According to DFT (PBEsol), the rubidium copper gold carbide Rb₂CuAuC₄ (Pmmm, orthorhombic) has a mean electron mass of 0.35 m_e.